First-principles data

Crystal  Symmetry  System  Theory  Remark  Result
Cs4BiAsO5  #8  -  PBEsol  -  calculated smallest direct gap 2.706 eV
Fe5Pd6Ge  Immm  -  r²SCAN  -  net magnetic moment 1.4 μB/atom
Hg2Sn4Se5Te  #156  -  PBEsol  -  calculated band gap 0.0 eV
GeSi3C3  #160  at 10 GPa  r²SCAN  -  density of states within about 0.4 eV of the Fermi level 0.180 states/eV per atom
CaAuAl  #62  -  rMS-RPBEl  doubtful: it includes the strain energy of another functional's geometry  formation energy -0.7 eV/atom
HgTl2PbBr4  C2/m  -  PBEsol  -  formation energy -0.8 eV/atom
tetragonal copper cadmium germanium selenide  -  -1% biaxial strain in the (001) plane  PBEsol+D3(BJ)  -  energy relative to the unstrained cell 1.035 meV/atom; mean in-plane stress, positive in tension -0.693 GPa
C28H20N2O2S2  #14  at 0.5 GPa  HSE06+D3(BJ)  -  calculated smallest direct gap 1.932 eV